First-principles data

We ran r2SCAN meta-GGA on a Si dangling bond (backed by three C) with the Si replaced by P, near the interface of Al2O3 on 4H-SiC(0001) (0.9 Å into the 4H-SiC from interface 1, the Si face, (0001), of 4H-SiC against Al2O3) (remark: one site in one model; not checked against measurements) and found that its passivation reaction energy (negative if exothermic) exchanging atoms with black P and Si (Fermi level at mid-gap of 4H-SiC) is -0.28 eV.